With HSE06 on r²SCAN geometries, we obtain for a Ga atom (bonded to 4 O; 3.32 Å from the defect) at an O vacancy holding one H (charge -1; as H on metal; the missing O was bonded to 3 Ga; nearest metals Ga at 1.5 Å, Ga at 1.5 Å, Ga at 1.8 Å, Ga at 3.3 Å and Ga at 3.5 Å) in amorphous Ga-Zn mixed oxide with a molar Ga-to-Zn ratio of 5:1 (remark: such values missed their lab check; a learned potential made the glass; metals trap two of the electrons) a C_Q(⁷¹Ga) of 27.8 MHz.
With HSE06 on r²SCAN geometries, we obtain for a Ga atom (bonded to 4 O; 3.77 Å from the defect) at interstitial H (charge -1; as H on metal; nearest metals In at 1.8 Å, Ga at 2.5 Å, Ga at 2.7 Å, Ga at 2.9 Å and Ga at 3.0 Å) in amorphous In-Ga mixed oxide with a molar In-to-Ga ratio of 1:5 (remark: such values missed their lab check; a learned potential made the glass; usually not the lowest form at this charge) a C_Q(⁷¹Ga) of -16.3 MHz.
Calculations on a Ga atom (bonded to 5 O; 3.77 Å from the defect) at an O vacancy (charge +2; the missing O was bonded to 2 Ga and 1 Zn; nearest metals Ga at 1.6 Å, Ga at 2.4 Å, Zn at 2.7 Å, Ga at 3.0 Å and Ga at 3.5 Å) in amorphous In-Ga-Zn-O (In:Ga:Zn = 1:4:1) with LAK on r²SCAN geometries (remark: such values missed their lab check; a learned potential made the glass; includes a lasting rearrangement of the glass) yield a C_Q(⁷¹Ga) of -12.0 MHz.
With HSE06 on r²SCAN geometries, we obtain for a Ga atom (bonded to 5 O at 1.91 to 2.13 Å) in amorphous In-Ga mixed oxide with a molar In-to-Ga ratio of 1:2 (quenched structure 7, no defects) (remark: such values missed their lab check; a learned potential made the glass; the sign means little, as η is near 1) a C_Q(⁷¹Ga) of 16.3 MHz.